Simulation summary

When the etch step (*O)SiF3 + H(g) → *OH + SiF3(g) (H• breaking the last Si-O back bond, from the O side; once the site has reacted with 1 HF) on amorphous SiO2 with 4.1 F per nm² (at a site with one Si that starts bonded to F at 1.56, F at 1.57, F at 1.57 and O at 1.61 Å, whose 1.61 Å bond breaks, 1.45 nm² cell) is calculated with HSE06-D3(BJ)//r2SCAN+rVV10 (remark: not checked against measurements; one patch of a glass that a learned potential made; one site of one small amorphous model; the surface is metastable, as it has a lower form), the ΔE<sub>ads</sub> prior to reaction (< 0 when bound) is -0.01 eV and the reaction energy from separated reactants to separated products is 0.71 eV. We ran HSE06-D3(BJ)//r2SCAN+rVV10 with a ωB97M-V cluster correction on the etch step (*Si)2(*SiBr)SiBr + Cl2(g) → (*Si)2SiBrCl + *SiBrCl (Cl2 breaking the Si-Si dimer bond) on (2×1)-reconstructed Si(100) surface with each dimer atom capped by a single Br (lateral cell size: 1.18 nm²) (remark: not checked against measurements) and found that its ΔE<sub>ads</sub> prior to reaction (< 0 when bound) is -0.17 eV and its reaction energy from separated reactants to product is -1.05 eV.